DFT results

H₃O⁺-mediated Si–N bond hydrolysis in Si(CH₃)₃–NHSiH₃ (SiCN cluster model) in aqueous solution, 3 further explicit waters, etchant at 1 mol/L, associative path | LC-ωPBE-D3(BJ)/SMD//B3LYP-D4 (remark: this method missed its lab check; ωB97M-V's Si-N barriers are far below those from measured etch rates) | maximum Gibbs energy rise from the reactants or any minimum to a later transition state at 25 °C: 36.9 kJ/mol | lg(k/s⁻¹) per bond from Eyring theory at 25 °C and c(etchant) = 1 mol/L: 6.3
Si-N scission by HF with H₃O⁺ (aqueous, H-rich nitride or polysilazane cluster model SiH₂(NH₂)-NHSiH₃), 3 further explicit waters, etchant at 1 mol/L, its parts already together, an alternative to the lowest path found, associative path | DLPNO-CCSD(T)/CBS//B3LYP-D4 plus ωB97M-V/SMD solvation (remark: this method missed its lab check; rough, as a constrained structure stands in for a saddle; ωB97M-V's Si-N barriers are far below those from measured etch rates) | maximum Gibbs energy rise from the reactants or any minimum to a later transition state at 25 °C: 21.4 kJ/mol
Si–Ge bond cleavage in Si(GeH₃)₂F-GeH₃ (a cluster model of SiGe) by F⁻ in aqueous solution, 3 further explicit waters, etchant at 1 mol/L, associative path | r2SCAN-D4/SMD//B3LYP-D4 (remark: this method missed its lab check; ωB97M-V's barriers for Ge and SiGe are far above those from measured etch rates) | maximum Gibbs energy rise from the reactants or any minimum to a later transition state at 25 °C: 48.9 kJ/mol | lg(k/s⁻¹) per bond from Eyring theory at 25 °C and c(etchant) = 1 mol/L: 4.2
the aqueous cleavage of the Si-N bond of Si(NH2)(OH)2-NHSiH3 (a cluster model of silicon nitride) by F⁻, 3 further explicit waters, etchant at 1 mol/L, an alternative to the lowest path found, associative path | r2SCAN-D4/SMD//B3LYP-D4 (remark: this method missed its lab check; ωB97M-V's Si-N barriers are far below those from measured etch rates) | maximum Gibbs energy rise from the reactants or any minimum to a later transition state at 25 °C: 60.3 kJ/mol
Ge–Ge bond cleavage in GeH(SiH₃)₂-GeH₃ (SiGe cluster model) by H2O in aqueous solution, 3 further explicit waters, in pure water, an alternative to the lowest path found, direct path with no adduct | ωB97M-V/SMD//B3LYP-D4 (remark: this method missed its lab check; a structure keeps a stray imaginary mode; ωB97M-V's barriers for Ge and SiGe are far above those from measured etch rates) | maximum Gibbs energy rise from the reactants or any minimum to a later transition state at 25 °C: 189.8 kJ/mol
Nb–O bond cleavage in NbO(OH)₂-ONbO(OH)₂ (a cluster model of Nb₂O₅) by F⁻ in aqueous solution, 3 further explicit waters, etchant at 1 mol/L, a path on which the metal first binds the new group | LC-ωPBE-D3(BJ)/SMD//B3LYP-D4 (remark: this method missed its lab check; the metal has fewer neighbors than in many solids, so may react far more easily than its film; the metal may hold too few waters; ωB97M-V's barriers on metals are below measured ones; forms with a further bridge, which can be much lower, were left out) | maximum Gibbs energy rise from the reactants or any minimum to a later transition state at 25 °C: 50.9 kJ/mol | lg(k/s⁻¹) per bond from Eyring theory at 25 °C and c(etchant) = 1 mol/L: 3.9
H₃PO₄ attack on cluster-modeled low-k organosilicate (Si(OH)₃-CH₃) in water with Si-C bond rupture, 3 further explicit waters, etchant at 1 mol/L, an alternative to the lowest path found, direct path with no adduct | ωB97M-V/C-PCM//B3LYP-D4 (remark: this method missed its lab check) | maximum Gibbs energy rise from the reactants or any minimum to a later transition state at 25 °C: 185.4 kJ/mol
the aqueous cleavage of the Si-O bond of Si(OH)2F-OSiH3 (a cluster model of SiO2) by water (helped by NH4⁺), 3 further explicit waters, etchant at 1 mol/L, associative path | ωB97M-V/SMD//B3LYP-D4 (remark: this method missed its lab check) | maximum Gibbs energy rise from the reactants or any minimum to a later transition state at 25 °C: 57.6 kJ/mol | lg(k/s⁻¹) per bond from Eyring theory at 25 °C and c(etchant) = 1 mol/L: 2.7 | Eyring log(k2/M⁻¹ s⁻¹) per bond at 25 °C and infinite dilution: 2.7
aqueous cleavage of the Si-C bond of Si(OH)3-C≡CH (a cluster model of a low-k film, as made or after a plasma) by F⁻, 3 further explicit waters, etchant at 1 mol/L, an alternative to the lowest path found, associative path | PBE0-D3(BJ)/SMD//B3LYP-D4 (remark: this method missed its lab check) | maximum Gibbs energy rise from the reactants or any minimum to a later transition state at 25 °C: 58.7 kJ/mol
aqueous-phase silicon–oxygen bond scission by HF with H₃O⁺ participation in silicon oxynitride modeled as the Si(OSiH₃)₂(NH₂)-OSiH₃ cluster, 3 further explicit waters, etchant at 1 mol/L, its parts already together, an alternative to the lowest path found, associative path | r2SCAN-D4/SMD//B3LYP-D4 (remark: this method missed its lab check) | maximum Gibbs energy rise from the reactants or any minimum to a later transition state at 25 °C: 52.7 kJ/mol
GeH(GeH₃)₂-H oxidation at the Ge-H bond (Ge cluster model, oxidant: H₂O₂, solvent: water), 2 further explicit waters, etchant at 1 mol/L, one-step oxidation | ωB97M-V/C-PCM//B3LYP-D4 (remark: this method missed its lab check; B3LYP-D4 and ωB97M-V disagree, so the saddle may be misplaced; probably too high, as this functional overestimates saddles with a long O-O bond; ωB97M-V's barriers for Ge and SiGe are far above those from measured etch rates) | maximum Gibbs energy rise from the reactants or any minimum to a later transition state at 25 °C: 168.3 kJ/mol | lg(k/s⁻¹) per bond from Eyring theory at 25 °C and c(etchant) = 1 mol/L: -16.7
the aqueous cleavage of the Si-C bond of SiF3-CH3 (a cluster model of a low-k organosilicate) by water, 4 further explicit waters, in pure water, an alternative to the lowest path found, associative path | LC-ωPBE-D3(BJ)/SMD//B3LYP-D4 (remark: this method missed its lab check) | maximum Gibbs energy rise from the reactants or any minimum to a later transition state at 25 °C: 153.0 kJ/mol